{"compound": "(010) MgZn₂S₃ surface", "space_group": "#9", "system": "11.5 Å thick film", "method": "MACE-MPA-0 (machine-learned potential)", "surface energy σ [J/m^2]": 0.50}
{"compound": "(112̄0) ZrMoN₂ surface", "space_group": "#187", "system": "6.0 Å thick film", "method": "PBEsol", "surface energy σ [J/m^2]": 1.93}
{"compound": "(001) Ta₃Ge₅Si surface", "space_group": "#5", "system": "20.3 Å thick film", "method": "CHGNet 0.3.0 (machine-learned potential)", "surface energy σ [J/m^2]": 0.74}
{"compound": "Nb₂C (diniobium carbide)", "space_group": "#164", "system": "(112̄0)-oriented surface, 4.7 Å thick film", "method": "LDA", "remark": "doubtful: it includes the strain energy of another functional's geometry", "surface energy σ [J/m^2]": 3.45}
{"compound": "(111) 3C-silver surface", "system": "7.0 Å thick film", "measured": "Ag (Fm-3m): mean surface energy 1.14 J/m² (crystal-vapor)", "method": "PBE+D3(BJ)", "surface energy σ [J/m^2]": 1.30}
{"compound": "(001) rock-salt lithium bromide surface", "system": "16.5 Å thick film", "method": "PBE", "surface energy σ [J/m^2]": 0.10}
{"compound": "(110) ordered Sn₀.₅Si₀.₅O₂ surface", "space_group": "#141", "system": "4.6 Å thick film", "method": "PBEsol", "remark": "doubtful: it includes the strain energy of another functional's geometry", "surface energy σ [J/m^2]": 1.16}
{"compound": "(110) B1 hafnium nitride surface", "system": "19.3 Å thick film", "method": "PBE", "surface energy σ [J/m^2]": 2.64}
{"compound": "(010) InGaAlP₃ surface", "space_group": "#8", "system": "3.9 Å thick film", "method": "PBEsol", "surface energy σ [J/m^2]": 0.68}
{"compound": "(110) Pb₃SeTe₂ surface", "space_group": "#139", "system": "9.5 Å thick film", "method": "PBEsol", "surface energy σ [J/m^2]": 0.26}
{"compound": "(001) NiAl₂ surface", "space_group": "#71", "system": "8.0 Å thick film", "method": "MEAM (force field)", "surface energy σ [J/m^2]": 1.12}
{"compound": "(001) RuCoAl₂ surface", "space_group": "#4", "system": "9.3 Å thick film", "method": "PBE", "remark": "doubtful: it includes the strain energy of another functional's geometry", "surface energy σ [J/m^2]": 2.22}